At the HSE06 level, a defect pair of an iron-on-gallium substitution and a nitrogen interstitial (Fe_Ga–Nᵢ) in GaN (charge -1, spin 3/2, about Cs symmetry, nucleus: Ga with 4 N at 1.92 to 1.96 Å, 3.06 Å from the atom with the most spin, mean of 2 alike) shows a quadrupole coupling eQVzz/h of ⁶⁹Ga of -11.4 MHz, a field-gradient asymmetry η of 0.38, a net spin on the atom (in its Voronoi cell) of 0.006 electrons, a net s spin on the atom (in its PAW sphere) of 0.001 electrons, a net p spin on the atom (in its PAW sphere) of 0.002 electrons and a net d spin on the atom (in its PAW sphere) of 0.002 electrons.